Simulation summary

## MgMnRu2 [R-3m], +1.5% biaxial strain in the (0001) plane
r²SCAN results
net spin moment: 0.00 μB/atom

## Ni₂GaSnAl [Cm]
HSE06 results
computed E_gap: 0.00 eV

## HfNbCSi [P3̄m1]
PET-OMAD-S (machine-learned potential) results
remark: without LO-TO splitting
highest-frequency Γ mode without LO–TO splitting: 604 cm⁻¹

## FeNiMn₂O₆ [R3], on the lattice of FeNiTi2O6
PBEsol results
remark: doubtful: the run may have ended in a false, metastable or unconverged electronic or spin state
power reflection coefficient at 589 nm: 39.77 %
refractive index at a wavelength of 589 nm: 2.429
589 nm extinction coefficient: 2.091
refractive index at a wavelength of 193 nm: 1.464
193 nm extinction coefficient: 1.516

## SnBi4S7 [Cm], -1.5% uniaxial strain along [100]
r²SCAN results
V/N: 26.3 Å3/atom

## FeRuN₄ [P2₁2₁2]
HSEsol results
computed E_gap: 0.00 eV

## TiAgGe2 [P4/nmm], on the lattice of HfAgGe2
r²SCAN results
DOS near EF (about ±0.2 eV): 0.513 states/eV per atom
GH: 43.29 GPa
isotropic Young's modulus in the Voigt–Reuss–Hill (VRH) scheme: 110.4 GPa
C11: 136.5 GPa
C12: 79.14 GPa
C13: 51.42 GPa

## Hg₃Zn₂Te₅ [R3m]
Stillinger-Weber (force field) results
V/N: 31.4 Å3/atom

## Sr₂CuO₂I [R3̄m], -1.6% biaxial strain in the (0001) plane
evGW0@r2SCAN results
computed smallest direct gap: 4.168 eV

## Zr₈V₃CrIr₄ [Pm3̄m]
r²SCAN results
V/N: 17.9 Å3/atom

## CdSnMg₂O₄ [Pmm2]
MACE-MPA-0 (machine-learned potential) results
remark: without LO-TO splitting
highest-frequency Γ mode without LO–TO splitting: 584 cm⁻¹

## Zr₄Ir₃RhPt₄Zn₄ [P4̄3m]
MACE-MPA-0 (machine-learned potential) results
ΔEf: -0.72 eV atom⁻¹

## MgZrZn [P4/nmm], on the lattice of MgZrAg
rev-vdW-DF2 results
computed E_gap: 0.00 eV

## Ba₂ZnCd [Imm2]
HSE06 results
average vF: 4.286 10⁵ m/s

## TaNb2Mo13 [P4/mmm]
r2SCAN+SOC results
remark: doubtful
DOS near EF (about ±0.4 eV): 0.448 states/eV per atom

## HfZn [P4/nmm]
LDA results
V/N: 16.6 Å3/atom

## AuCu₃ [Pmm2]
HSE06 results
computed E_gap: 0.00 eV
experimental value: AuCu3 (Fm-3m): band gap = 0 eV (a metal, no gap)

## HgZn₃S₂Te₂ [R3m]
Stillinger-Weber (force field) results
remark: without LO-TO splitting
highest-frequency Γ mode without LO–TO splitting: 438 cm⁻¹

## Mg₂Y₃Sn [P3̄m1]
r²SCAN results
C33: 120.0 GPa
C44: 26.85 GPa
Hill-averaged Poisson ratio: 0.259
polycrystalline P-wave velocity: 4.572 km s⁻¹
polycrystalline transverse sound velocity: 2.608 km s⁻¹
θD^el: 288.7 K

## Na₂FeH₄ [Fmmm], spins parallel
LDA results
net spin moment: 0.12 μB/atom

## Sr2DyBiO6 [Fm-3m], at 4 GPa
rMS-RPBEl results
net spin moment: 0.50 μB/atom

## NaAg₂AlH₆ [Fm3̄m]
r2SCANh results
computed E_gap: 1.61 eV

## MgAl₂B₆ [P6/mmm]
SG4 results
bulk modulus B0: 185 GPa

## CsZn₄P₃ [R3̄m]
HSE06 results
computed E_gap: 0.97 eV